[GGA-PBE] ordered Ge0.8Si0.2 in I-4m2, no. 119: lattice parameter a = 4.030 angstrom, unit-cell edge length c = 28.36 angstrom
[vdW-DF2] MoReS2Te2 in Imm2, no. 44, chlorine-for-sulfur substitution (next to 2 Mo and 1 Re), substituted fraction x = 1/8 (remark: doubtful: it includes the strain energy of another functional's geometry): substitution energy = 0.6 eV
[r2SCAN+D3(BJ)] Ge2CO2 in I-4m2, no. 119, 2D sheet, 2 monolayers: mean NN distance = 1.830 angstrom, geometric thickness (center to center of the outermost atoms) = 10.22 angstrom, average interlayer spacing = 6.098 angstrom
[HSE06@PBE] (11-20) BeSiP2 surface in R3m, no. 160, film thickness 10.8 Å: ionization potential (IP) = 5.7 eV
[GGA-PBE] HfZrCu2Si4 in P4mm: lattice parameter a = 3.696 angstrom, unit-cell edge length c = 9.046 angstrom, theoretical density = 6.841 g/cc, mean NN distance = 2.549 angstrom, average bond length from Hf to its 12 closest atoms = 2.854 angstrom
[r2SCAN+rVV10] Hf3ZrS5Se3 in Pm, no. 6, 2D sheet, layer count 1 (remark: doubtful: it includes the strain energy of another functional's geometry): enthalpy of formation = -1.7 eV atom⁻¹
[GGA-PBEsol] clausthalite (PbSe): computed energy of the lowest unoccupied state relative to the highest occupied state = 0.140 eV
[GGA-PBE] Ta5NbC2N4 in Imm2: average volume per atom = 12 Å^3/atom